r²SCAN+rVV10 run on lone Ag ad-atom on Pt(111) (remark: the program warned about an electronic state) finished: d_min(adatom–Pt) at the lowest-energy adsorption site = 2.70 angstrom, adatom z coordinate at its ground-state site, with the clean surface's topmost atom at z = 0 = 2.13 angstrom, net Bader charge at the lowest-energy adsorption site = 0.33 e, Hirshfeld spin moment (absolute value) of the adsorbed atom at its global-minimum adsorption site = 0.00 μB, E_hcp − E_fcc = 0.047 eV
r²SCAN+rVV10 run on single Pt adatom on a pseudomorphic Pt monolayer on Ru(0001) (remark: the added element's arrangement is assumed) finished: minimum adatom–Pt distance at the TS of the lowest-barrier hop = 2.52 angstrom, transition-state height above the clean surface's topmost atom, for the lowest-barrier hop = 2.03 angstrom, Bader charge in the transition state (TS) of the easiest hop = -0.08 e, absolute value of the Hirshfeld-projected spin moment on the adatom, easiest-hop TS = 0.00 μB
r²SCAN+rVV10 run on single Ir adatom on a pseudomorphic Pt monolayer on Ir(111) (remark: functionals disagree on its spin; the added element's arrangement is assumed) finished: d_min(adatom–Pt) at the lowest-energy adsorption site = 2.51 angstrom, adatom z coordinate at its ground-state site, with the clean surface's topmost atom at z = 0 = 1.95 angstrom, net Bader charge at the lowest-energy adsorption site = 0.05 e, Hirshfeld spin moment (absolute value) of the adsorbed atom at its global-minimum adsorption site = 1.11 μB, E_hcp − E_fcc = 0.103 eV
r²SCAN+rVV10 run on Mo monomer on a monolayer of Pt strained pseudomorphically to W(110) (remark: functionals disagree on its spin; the added element's arrangement is assumed) finished: d_min(adatom–Pt) at the lowest-energy adsorption site = 2.47 angstrom, adatom z coordinate at its ground-state site, with the clean surface's topmost atom at z = 0 = 1.69 angstrom, net Bader charge at the lowest-energy adsorption site = 0.80 e, Hirshfeld spin moment (absolute value) of the adsorbed atom at its global-minimum adsorption site = 2.05 μB